Simulation summary

[transition-state theory on ωB97M-V//r2SCAN+rVV10] a-Si₃N₄ with 4.3 F/nm² and 4.3 NH/nm², reaction Hf(NMe2)4 → Hf(NMe2)3* + NMe2* (opening one of the surface's Si-N bonds; Hf(NMe2)4 = tetrakis(dimethylamido)hafnium), 1.16 nm² cell, gas at 10 Pa (remark: r2SCAN+rVV10 missed its lab check on sticking probabilities; crowded by its periodic images; its edge-sharing tetrahedra may be unusually reactive; one patch of a glass that a learned potential made; the saddle may be that of another motion; the slab has a lower form): log10(k/s⁻¹) from the adsorbed state at 250 °C = 8.6